DFT results

LiVF<sub>3</sub> (R-3), (0001)-plane biaxial strain: -4.5%
functional: DFT (PBEsol)
lattice strain perpendicular to the (0001) planes: 3.274 %

ordered W<sub>0.25</sub>Mo<sub>0.75</sub>N (P3m1), (0001)-plane biaxial strain: -0.8%
functional: DFT (LDA)
lattice strain perpendicular to the (0001) planes: 0.468 %

CoCu (P3m1), (0001)-plane biaxial strain: -1%
functional: DFT (PBE)
lattice strain perpendicular to the (0001) planes: 0.599 %

InGaO<sub>3</sub> II, (0001)-plane biaxial strain: -1%
functional: DFT (PBEsol)
lattice strain perpendicular to the (0001) planes: 0.956 %

AlBN<sub>2</sub> (P3m1), (0001)-plane biaxial strain: -3%
functional: DFT (r2SCAN)
lattice strain perpendicular to the (0001) planes: 0.756 %

4H(b)-tantalum diselenide, (0001)-plane biaxial strain: -2.4%
functional: PBE+D3(BJ)
lattice strain perpendicular to the (0001) planes: 0.976 %

cadmium metastannate (CdSnO<sub>3</sub>) (R32), (0001)-plane biaxial strain: +3%
functional: DFT (PBEsol)
lattice strain perpendicular to the (0001) planes: -2.745 %

ordered GaP<sub>0.5</sub>Sb<sub>0.5</sub> (R3m), (0001)-plane biaxial strain: +1%
functional: DFT (PBE)
lattice strain perpendicular to the (0001) planes: -0.422 %